Calculated properties

According to DFT-r2SCAN, a sheet of Ga6Te3Se2S (remark: doubtful) has a conduction band minimum below the vacuum level of 4.11 eV.
At the DFT-PBE level, the (11-20) surface of CoPd (#166) (6.7-Å-thick slab) shows a ⟨d<sub>NN</sub>⟩ of 2.504 Å, a slab thickness d between the centres of the outermost atoms of 5.432 Å and a shortest interatomic distance of 2.352 Å.
According to DFT-PBEsol, the (001) surface of α-cristobalite O<sub>2</sub>Si (#92) (5.3-Å-thick slab) has a ⟨d<sub>NN</sub>⟩ of 1.573 Å, a slab thickness d between the centres of the outermost atoms of 3.873 Å and a shortest interatomic distance of 1.527 Å.
At the DFT-PBEsol level, a neutral vacant As site (site 3 of 6) in AlAs<sub>6</sub>In<sub>5</sub> (#1) (periodic cell with 36 atoms) shows a computed max. energy gap near E<sub>F</sub> of 0.308 eV and a computed highest occupied to lowest unoccupied eigenvalue gap of 0.000 eV.
According to DFT-PBEsol, Al<sub>2</sub>AsP (#160) (+1% biaxial strain in the (0001) plane ({111} of the parent cubic lattice)) has a length of lattice vector a of 3.981 Å and a lattice constant c of 19.21 Å.
According to DFT-r2SCAN, the (10-11) surface of Ca<sub>2</sub>N (#166) (9.1-Å-thick slab) has a surface energy γ of 0.72 J m-2.
At the DFT-PBE level, the (110) surface of GeMoSi (#107) (6.9-Å-thick slab) shows a ⟨d<sub>NN</sub>⟩ of 2.579 Å, a slab thickness d between the centres of the outermost atoms of 4.915 Å and a shortest interatomic distance of 2.522 Å.
At the DFT-PBEsol level, TiMo3C2N2 (P-3m1) shows an electronic DOS in a window of about ±0.4 eV centered on the Fermi energy of 0.357 states/eV per atom.
According to revPBE+D3(BJ), the (100) surface of beta-Ga<sub>2</sub>O<sub>3</sub> (17.9-Å-thick slab) (remark: doubtful: it includes the strain energy of another functional's geometry) has a surface energy γ of 0.85 J m-2.
According to DFT-PBEsol, S-site P in SSeZn<sub>2</sub> (#160) (with 25% phosphorus) has a length of lattice vector a of 3.891 Å, a lattice constant c of 19.02 Å, a doped-site bond distance d<sub>avg</sub>, averaged over the 4 nearest neighbours of 2.302 Å and a per-atom volume change ΔV/V<sub>0</sub> of -0.024 %.
According to DFT-PBEsol, the (001) surface of Co<sub>2</sub>Pd (#71) (4.0-Å-thick slab) has a ⟨d<sub>NN</sub>⟩ of 2.419 Å, a slab thickness d between the centres of the outermost atoms of 2.388 Å and a shortest interatomic distance of 2.388 Å.
According to DFT-r2SCAN, Mo-site Fe in a sheet of MoSe<sub>2</sub> (with 25% iron) has a conduction band minimum below the vacuum level of 5.00 eV.